Calculated properties

With DFT (PBE), we obtain for ZrTi2GeO8 [P2, monoclinic] a calculated VBM–CBM gap of 2.69 eV.
With RPBE, we obtain for Li6ZnO4 [P42/nmc, tetragonal] a calculated VBM–CBM gap of 3.45 eV.
With r2SCAN meta-GGA, we obtain for RuPdNiSi6 [P3m1] a calculated VBM–CBM gap of 0.00 eV.
Calculations on K6ZnSe4 [P63mc] with r2SCAN meta-GGA yield a calculated VBM–CBM gap of 2.11 eV.
With DFT (PBE), we obtain for Na6LiAgS4 [C2/m] a calculated VBM–CBM gap of 2.53 eV.
With r2SCAN+rVV10, we obtain for ordered Sr0.5Ca0.5HfO3 [P4mm, tetragonal] a calculated VBM–CBM gap of 4.25 eV.
Calculations on HfTiI8 [P2] (+1% uniaxial strain along [100], other dimensions held) with PBE+D3(BJ) yield a calculated VBM–CBM gap of 1.02 eV.
With DFT (PBEsol), we obtain for TaMoN [P3m1, trigonal] a calculated VBM–CBM gap of 0.00 eV.